| formula | symmetry | system | method | remark | result |
|---|---|---|---|---|---|
| a-InGaZnO (In:Ga:Zn = 1:2:1) | - | In atom (with a share of the trapped electrons; neighbours O at 2.08, 2.17, 2.29 and 2.38 Å; nearest metal Ga at 2.71 Å; 4.93 Å from the defect) at interstitial H (charge -1; as a hydroxyl; nearest metals Ga at 2.4 Å, Ga at 2.5 Å, In at 3.1 Å, Ga at 3.3 Å and Ga at 3.3 Å) | DFT-r2SCAN | not checked against measurements; a learned potential made the glass; metals trap two of the electrons, and in HSE06 such forms are almost never as stable as charge +1; includes a lasting rearrangement of the glass; without the cell's charged background, about 0.2 eV higher per unit of positive charge; with the core hole its sign may differ | initial-state In 1s core-level binding energy shift relative to the In average in the defect-free film 0.15 eV; defect-induced initial-state shift in the In 1s binding energy of the same atom 0.42 eV |
| regular Ge-Ge bond with added NH near the interface of nitrided GeO2 on Ge(001) | - | d_int = 1.1 Å (in Ge, from interface #2) | DFT-HSE06 | one site in one model; shallow levels aren't counted; a lower structure may be missing; the defect moves or rebonds away from this site | most stable charge state over the full Ge bandgap 0.00 e |
| Al6Re | Cmcm | interstitial O next to a vacancy of Al, vacancy on the 8e Al site | PBEsol + defect scattering theory | not checked against measurements; only the initial slope, as a whole at.% may add far less; probably only metastable against splitting into two defects | Δρ0,avg/c in the dilute limit 61.3 μΩ cm per at.% |
| alpha-Al₂O₃ | R3̄c | (C_O–Ga_Al) defect complex, charge +1, spin 1/2, about C1 symmetry, nucleus: O with 4 Al at 1.85 to 2.17 Å, 2.5 Å from the atom with the most spin | DFT-HSE06 | this charge is never the stable one | Fermi contact hyperfine coupling a_iso of ¹⁷O -27.8 MHz; axial component of the ¹⁷O hyperfine tensor, (A∥ − A_iso)/2 -9.75 MHz; oxygen-17 quadrupole coupling constant (QCC) 2.09 MHz; asymmetry parameter of the electric-field-gradient (EFG) tensor 0.22; spin density integrated over the atom's Voronoi cell 0.059 electrons; s-projected spin magnetization within the atom's PAW sphere 0.004 electrons |
| a 5-atom Mn cluster on Ir(111) | - | unreacted with the surface | RPBE | the same calculation in r2SCAN+rVV10 missed its lab check | total energy difference, heaped or upright configuration minus flat-lying configuration 1.27 eV |
| Ti_4 on single-layer MoTe₂ | - | non-reacted adsorption configuration | HSE06+D3(BJ)//r2SCAN+rVV10 | the same calculation in r2SCAN+rVV10 missed its lab check; rests on an intact structure that is metastable against reacting with the surface; the program warned about an electronic state | total energy difference, heaped or upright configuration minus flat-lying configuration 0.41 eV |
| 4H-SiC | - | Al_C defect, C_h site, net magnetic moment 1 μB at q = 0 and 0 μB at q = -1, not the lowest-energy form but a metastable one at q = -1 | DFT-HSE06 | the same atoms are lower as another defect; from an extrapolated curve; such barriers missed their lab check, and real ones can be far lower | classical hole trapping barrier from configuration-coordinate potential energy curves, defect charge -1 before capture 1.85 eV |
| Si(100)-(2×1), with one H on each dimer atom | - | band of the rock of CH3 bonded to C (the lower in wavenumber of 2 such; 2 modes per cell) at the reacting site after the step Si-H* + Hf(MeCp)2Me(OMe) → Si-Hf(MeCp)2(OMe)* + CH4, 1.2 nm² cell | DFT-PBEsol | not checked against measurements; the product may have lower forms; rough, from few k-points | absolute IR intensity A per cell (E ∥ surface, both directions summed) 0.4 km/mol |
| bare MgO(100) | - | surface Mg atom (bonded to 5 O, and to F of the adsorbate; 0.1 Å above the adsorbate-free surface's top heavy atom; one of 4 alike) beside the adsorbed product of the step WF6 → WF5* + F*, coverage 0.71 per nm² | PBEsol ΔSCF on r2SCAN+rVV10 geometries | its lab check passed, but had no case like this; the product may have lower forms | ΔBE(Mg 2p3/2) vs. the substrate peak 0.65 eV |
| wurtzite GaN | P6₃mc | (Mn_Ga–P_N) defect complex, charge +2, spin 1, about C3v symmetry, nucleus: Ga with 4 N at 1.94 to 1.98 Å, 4.82 Å from the atom with the most spin | DFT-HSE06 | the isotropic part lacks core polarization | ⁶⁹Ga A-tensor eigenvalue of least magnitude 1.00 MHz; middle principal value of A(⁶⁹Ga) by magnitude 1.00 MHz; largest-magnitude principal value of the ⁶⁹Ga hyperfine tensor 2.19 MHz |
| reactant complex of the gas-phase ligand exchange MoCp(CO)2(NO) + Al(CH3)3 → Mo(CH3)(CO)2(NO) + Al(CH3)2Cp | - | S = 0 | r2SCAN-D4//ωB97X-D3(BJ) | not checked against measurements | ΔH(298 K) relative to separated reactants -45.0 kJ mol⁻¹ |
| clean anatase TiO₂(101) | - | surface O atom (bonded to 3 Ti, and to Al of the adsorbate; 1.2 Å below the adsorbate-free surface's top heavy atom) beside the adsorbed product of the step AlMe2* → AlMe* + Me* (earlier: AlMe3 monomer dissociates at its bond to Me), surface coverage 0.86 nm⁻² | HSE06 ΔSCF on r2SCAN+rVV10 geometries | its lab check passed, but had no case like this; the product may have lower forms | O 1s BE (vs. E_vac of the adsorbate-free surface, one-point calibration to experiment) 536.31 eV; ΔBE(O 1s) vs. the substrate peak 0.67 eV |
| monoclinic HfO₂ | - | (F_O–Nb_Hf) defect complex, charge-state-specific ground-state geometry | DD-r2SCAN | not checked against measurements | charge-state +1 relaxation volume, Fermi level pinned to the valence band edge -1.7 Å^3; relaxation volume at charge +1, Fermi level at the bottom of the conduction band -0.5 Å^3 |
| free-standing (100) slab of polar orthorhombic (Pca21) ZrO₂ with 6 cation layers | - | polar axis [001], replacements of 3 O by 2 N, 1 per side per 26 Å² cell | r2SCAN+rVV10 | not checked against measurements; the bare film is only metastable | total energy change from the clean film per replacement of 3 O by 2 N, with NH₃ uptake and H₂O release (exothermic if negative) 5.426 eV; ionization potential change ΔI compared with the bare slab (bulk valence band top to vacuum level, both faces averaged) 0.22 eV |
| normal spinel MgAl₂O₄ | - | Sr_Al defect | r2SCAN with HSE06 band edges + a polaron self-interaction correction | this method missed its lab check on levels | zero-phonon line for electron capture in charge state 0 5.31 eV; relaxation energy for electron capture in charge state 0 1.09 eV; avg. phonon energy (e⁻ capture at q = 0) 73 meV; Huang–Rhys factor (lower bound) for electron capture in the 0 charge state 14.9; classical barrier for electron capture by multiphonon emission at a center of charge 0 4.10 eV; full width at half maximum of the emission band at 300 K for electron capture at charge 0 0.70 eV |
| LaF₃ (bulk) | P-3c1 | etch reaction LaF3(s) + Htfac(g) → LaF2(tfac)(g) + HF(g) (tfac = trifluoroacetylacetonate) | r2SCAN+rVV10 | - | overall reaction energy, normalized per atom removed 4.15 eV |